Co1 Cu4 Ni5 (P4/mmm) (-2.4% uniaxial strain along [100]) was studied in MS1, where its calculated band gap Eg equals 0.00 eV.

Within DFT-HSE06, As1 Cs1 Na2 (R3m) is found to have a calculated band gap Eg of 0.45 eV.

USb (P63/mmc) (started as NiAs type) was studied in DFT-PBEsol, where its calculated band gap Eg equals 0.00 eV. Experimentally, USb (NaCl type, Fm-3m) has a band gap of 0 eV (metallic, no gap).

Within DFT (LDA), Hf2SnC MAX phase (P63/mmc) is found to have a calculated band gap Eg of 0.00 eV.

Fe5 Ir4 (I4/mmm) (+3.6% shear strain between [110] and [001]) was studied in DFT-PBEsol (remark: not the ground state), where its calculated band gap Eg equals 0.00 eV.

Within DFT (LDA), GeHfO4 (Amm2) is found to have a calculated band gap Eg of 4.32 eV.

Within DFT-PBEsol, K1 Na1 Rb1 Sb1 (P3̄m1) is found to have a calculated band gap Eg of 0.39 eV.

Co1 Hf2 In1 (P4/mmm) (spins alternating (100) planes) was studied in HISS, where its calculated band gap Eg equals 0.00 eV.

Ge1 La1 Ru1 (P4/nmm) was studied in MS0, where its calculated band gap Eg equals 0.00 eV.

Within DFT-r2SCAN, Pt4AuNi5 (P4/mmm) is found to have a calculated band gap Eg of 0.00 eV.

V15Fe (Cmmm) (at 8 GPa) was studied in MS0, where its calculated band gap Eg equals 0.00 eV.

Hf4VRuN4 (Cm) was studied in DFT-PBEsol, where its calculated band gap Eg equals 0.00 eV.

Ag1 Cs1 F6 Ge1 (P312) was studied in PBEsol+D3, where its calculated band gap Eg equals 2.73 eV.

Within MS-B86bl, C10H9BrN2O (P-1) is found to have a calculated band gap Eg of 3.32 eV.

Within DFT-PBEsol, Fe5 Sn1 (Cmmm) is found to have a calculated band gap Eg of 0.00 eV.

Ni2 Ti2 Zn3 (C2/m) (on the lattice of Hf2Ni2Zn3) was studied in DFT-PBEsol, where its calculated band gap Eg equals 0.00 eV.